When CsNb4Cl11 in Pmma is calculated with r2SCAN, the bulk modulus is 22 GPa.
When Sn2Au4CaSr in R-3m is calculated with r2SCAN, the bulk modulus is 49 GPa.
We ran r2SCAN on PtAu3 in R-3m and found that its bulk modulus is 181 GPa.
When C9H10O4 in P1 is calculated with r²SCAN+rVV10, the bulk modulus is 19 GPa.
We ran r2SCAN on CuCe3SiS7 in P63 and found that its bulk modulus is 66 GPa.
We ran r2SCAN on Zn3Ir2Sr in Cmcm and found that its bulk modulus is 102 GPa.
We ran r2SCAN on Au4Sr2Ge3As in P-4m2 and found that its bulk modulus is 81 GPa.
When dithallium sulfide (Tl2S) in P31m is calculated with r²SCAN+rVV10, the bulk modulus is 22 GPa.
We ran r2SCAN on Zn5AuAg4 in P4/mmm and found that its bulk modulus is 113 GPa.
When Rh2HoB2C in I4/mmm is calculated with r2SCAN, the bulk modulus is 217 GPa.
When MgNiCo5O12 in P1 is calculated with r²SCAN+U+rVV10, the bulk modulus is 100 GPa.
When Au4PdCa in F-43m is calculated with r2SCAN, the bulk modulus is 115 GPa.